Calculated properties

Compound; System; Method; Remark; Result
α-cristobalite SiO2(101) with 4.9 single silanols per nm²; "reaction O-SiMe2(NMe2)* + NH2 → O-SiMe(NMe2)(CH2)* + NH3 (hydrogen abstraction by a radical; following O-H* + SiMe2(NMe2)2 → O-SiMe2(NMe2)* + HNMe2; the grafted Si is bonded to one O of the surface), 1.63 nm² cell"; r2SCAN+rVV10; not checked against measurements; "adsorption energy of the reactant before it reacts (negative values mean binding) -0.22 eV; reaction energy with both reactants and products at infinite separation -0.29 eV; reaction energy from separated reactants to adsorbed products, before desorption -0.42 eV; desorption energy of the volatile product 0.14 eV"
β-Si3N4(0001) with mixed NH2 (6.0 per nm²) and NH (6.0 per nm²) termination; reaction N-H* + SiMe(NMe2)3 → N-SiMe(NMe2)2* + HNMe2 (first ligand exchange), 1.50 nm² cell; ωB97M-V//r2SCAN+rVV10; not checked against measurements; "adsorption energy of the reactant before it reacts (negative values mean binding) -0.70 eV; reaction energy with both reactants and products at infinite separation -0.44 eV; reaction energy from separated reactants to adsorbed products, before desorption -0.81 eV; desorption energy of the volatile product 0.37 eV"
Cl-Si(100) surface (2×1, 1 Cl on each dimer atom); "etch step Cl2(g) → Cl (on the site's neighbour Si) + Cl (on the site's own Si), with the surface's Si-Si parted (the first reaction of Cl2 near the Si-O back bond of (*O)(*Si)(*SiCl)SiCl; O inserted in one of its back bonds), 1.18 nm² cell"; HSE06-D3(BJ)//r2SCAN+rVV10 with a ωB97M-V cluster correction; not checked against measurements; "ΔE_ads prior to reaction (< 0 when bound) -0.18 eV; reaction energy from separated reactants to product -2.47 eV"
Si(001)-2×1 with Cl termination; reaction GeCl2(g) + Cl* → GeCl3* (insertion in a surface bond) at a surface Ge atom next to Si, 2.36 nm² cell; HSE06-D3(BJ)//r2SCAN+rVV10; not checked against measurements; "ΔE_ads of the pre-reaction complex (negative when bound) -0.47 eV; reaction energy relative to the separated reactants -0.84 eV"